DFT results

When Au_{Si}–F_{i} in Si (total spin moment of 2 μB in the 0 charge state and 1 μB in the -1 charge state) is calculated with DD-r2SCAN + one-dimensional multiphonon theory with HSE06 coupling (remark: it has rearranged away from the named sites; the spin is unsure; one vibration describes it poorly; such values missed their lab check badly, and real capture can be far faster), the direct multiphonon capture cross-section at 300 K (electron capture at charge 0) is 3.6e-15 cm². When Be_{C} in 4H-SiC (k-type C site, M = 2 μB (q = +2), M = 3 μB (q = +1), metastable structure at q = +2) is calculated with HSE06 + one-dimensional multiphonon theory (remark: it has rearranged away from the named sites; one charge is never the lowest (negative U); one vibration describes it poorly; such values missed their lab check badly, and real capture can be far faster), the direct multiphonon capture cross-section at 300 K (hole capture at charge +1) is 9.1e-18 cm², the direct multiphonon capture cross-section at 150 K (hole capture at charge +1) is 1.2e-18 cm², the direct multiphonon capture cross-section at 450 K (hole capture at charge +1) is 3.2e-17 cm², the direct multiphonon capture coefficient at 300 K (hole capture at charge +1) is 8.3e-11 cm³/s and the activation energy of the capture cross-section near 300 K (hole capture at charge +1) is 0.08 eV. When a vacancy of Hf in monoclinic HfO2 in P21/c (net spin 0 μB at charge -2 and 1 μB at charge -3, in a metastable form at charge -3) is calculated with HSE06 + one-dimensional multiphonon theory (remark: one charge is never the lowest (negative U); the carrier changes its orbital on the way; one vibration describes it poorly; from an extrapolated curve; such values missed their lab check badly, and real capture can be far faster), the direct multiphonon capture cross-section at 300 K (electron capture at charge -2) is 1.4e-20 cm², the direct multiphonon capture cross-section at 150 K (electron capture at charge -2) is 4e-22 cm², the direct multiphonon capture cross-section at 450 K (electron capture at charge -2) is 1.1e-19 cm², the direct multiphonon capture coefficient at 300 K (electron capture at charge -2) is 1.3e-13 cm³/s and the activation energy of the capture cross-section near 300 K (electron capture at charge -2) is 0.14 eV. When Ru_{i} in GaN (net spin moment: 1 μB for charge +1, 0 μB for charge 0, metastable defect configuration for charge 0) is calculated with HISS + one-dimensional multiphonon theory with HSE06 coupling (remark: one charge is never the lowest (negative U); a lower electronic state was found; the carrier changes its orbital on the way; other routes probably dominate; such values missed their lab check badly, and real capture can be far faster), the direct multiphonon capture cross-section at 300 K (electron capture at charge +1) is 5.5e-18 cm². When Pt_{i} in beta-Si3N4 (total spin moment of 1 μB in the -1 charge state and 0 μB in the -2 charge state) is calculated with HSE06 + one-dimensional multiphonon theory (remark: one charge is never the lowest (negative U); such values missed their lab check badly, and real capture can be far faster), the direct multiphonon capture cross-section at 300 K (electron capture at charge -1) is 5.6e-20 cm², the direct multiphonon capture cross-section at 150 K (electron capture at charge -1) is 5.7e-21 cm², the direct multiphonon capture cross-section at 450 K (electron capture at charge -1) is 2.1e-19 cm², the direct multiphonon capture coefficient at 300 K (electron capture at charge -1) is 7.7e-13 cm³/s and the activation energy of the capture cross-section near 300 K (electron capture at charge -1) is 0.08 eV. We ran DD-r2SCAN + one-dimensional multiphonon theory with HSE06 coupling on Cu_{Ga} in β-Ga2O3 in C2/m (Ga site with O coordination number 6 and average bond distance 2.00 Å, supercell moment 2 μB for charge 0, 1 μB for charge -1) (remark: from an extrapolated curve; depends on where the coupling is taken; such values missed their lab check badly, and real capture can be far faster) and found that its direct multiphonon capture cross-section at 300 K (electron capture at charge 0) is 2e-22 cm². We ran HSE06 + one-dimensional multiphonon theory on Au_{Si} in low quartz (SiO2) (total spin moment of 2 μB in the +1 charge state and 1 μB in the 0 charge state) (remark: such values missed their lab check badly, and real capture can be far faster) and found that its direct multiphonon capture cross-section at 300 K (hole capture at charge 0) is 8.8e-15 cm², its direct multiphonon capture cross-section at 150 K (hole capture at charge 0) is 1.3e-14 cm², its direct multiphonon capture cross-section at 450 K (hole capture at charge 0) is 6.6e-15 cm², its direct multiphonon capture coefficient at 300 K (hole capture at charge 0) is 5e-08 cm³/s and its activation energy of the capture cross-section near 300 K (hole capture at charge 0) is -0.02 eV. When Re_{Si} in zinc-blende Si0.5Ge0.5 in F-43m (ordered alloy, total magnetic moment 2 μB for q = +1 and 1 μB for q = 0) is calculated with HISS + one-dimensional multiphonon theory with HSE06 coupling (remark: other routes probably dominate; depends on where the coupling is taken; such values missed their lab check badly, and real capture can be far faster), the direct multiphonon capture cross-section at 300 K (hole capture at charge 0) is 6.3e-21 cm². When Ru_{Zr} in monoclinic ZrO2 in P21/c (net spin moment: 1 μB for charge -3, 0 μB for charge -4, metastable defect configuration for charge -4) is calculated with r2SCAN + one-dimensional multiphonon theory with HSE06 coupling (remark: one charge is never the lowest (negative U); it has rearranged away from the named sites; the repulsion is overstated; such values missed their lab check badly, and real capture can be far faster), the direct multiphonon capture cross-section at 300 K (electron capture at charge -3) is 8.9e-24 cm². We ran r2SCAN + one-dimensional multiphonon theory with HSE06 coupling on Rh_{Ga} in InGaZnO4 in P2/m (cation-ordered cell, M = 0 μB at charge +2, M = 1 μB at charge +1) (remark: a lower electronic state was found; one charge would lose its carrier to a band; from an extrapolated curve; other routes probably dominate; depends on where the coupling is taken; such values missed their lab check badly, and real capture can be far faster) and found that its direct multiphonon capture cross-section at 300 K (electron capture at charge +2) is 3.8e-18 cm². We ran DD-r2SCAN + one-dimensional multiphonon theory with HSE06 coupling on P_{Si} in hafnon (HfSiO4) (total spin moment of 1 μB in the -2 charge state and 0 μB in the -3 charge state) (remark: one charge is never the lowest (negative U); it has rearranged away from the named sites; one vibration describes it poorly; the repulsion is overstated; such values missed their lab check badly, and real capture can be far faster) and found that its direct multiphonon capture cross-section at 300 K (electron capture at charge -2) is 5e-21 cm². When As_{C} in C in Fd-3m (total spin moment of 0 μB in the +1 charge state and 1 μB in the 0 charge state) is calculated with HISS + one-dimensional multiphonon theory with HSE06 coupling (remark: from an extrapolated curve; near or past the s-wave limit, so it only shows fast capture; such values missed their lab check badly, and real capture can be far faster), the direct multiphonon capture cross-section at 300 K (electron capture at charge +1) is 2.5e-13 cm². We ran DD-r2SCAN + one-dimensional multiphonon theory with HSE06 coupling on N_{Al} in AlN (total spin moment of 1 μB in the -1 charge state and 2 μB in the -2 charge state) (remark: one vibration describes it poorly; such values missed their lab check badly, and real capture can be far faster) and found that its direct multiphonon capture cross-section at 300 K (electron capture at charge -1) is 1.1e-18 cm². When Cr_{In} in bixbyite In2O3 (In site with O coordination number 6 and average bond distance 2.18 Å, supercell moment 2 μB for charge +1, 3 μB for charge 0, metastable atomic arrangement for charge +1) is calculated with r2SCAN + one-dimensional multiphonon theory with HSE06 coupling (remark: other routes probably dominate; depends on where the coupling is taken; such values missed their lab check badly, and real capture can be far faster), the direct multiphonon capture cross-section at 300 K (electron capture at charge +1) is 1.8e-16 cm². We ran r2SCAN + one-dimensional multiphonon theory with HSE06 coupling on S_{O} in alpha-Al2O3 (total spin moment of 0 μB in the +4 charge state and 1 μB in the +3 charge state) (remark: it has rearranged away from the named sites; one charge is never the lowest (negative U); an unsure charge correction; the carrier changes its orbital on the way; from an extrapolated curve; other routes probably dominate; such values missed their lab check badly, and real capture can be far faster) and found that its direct multiphonon capture cross-section at 300 K (electron capture at charge +4) is 1.2e-19 cm². We ran DD-r2SCAN + one-dimensional multiphonon theory with HSE06 coupling on Hf on Ga's site in zinc-blende GaAs in F-43m (net spin 0 μB at charge +1 and 1 μB at charge 0) (remark: other routes probably dominate; such values missed their lab check badly, and real capture can be far faster) and found that its direct multiphonon capture cross-section at 300 K (electron capture at charge +1) is 3.7e-20 cm². We ran DD-r2SCAN + one-dimensional multiphonon theory with HSE06 coupling on Rh_{Zn} in ZnO (total spin moment of 1 μB in the +2 charge state and 2 μB in the +1 charge state) (remark: from an extrapolated curve; such values missed their lab check badly, and real capture can be far faster) and found that its direct multiphonon capture cross-section at 300 K (hole capture at charge +1) is 2.3e-17 cm².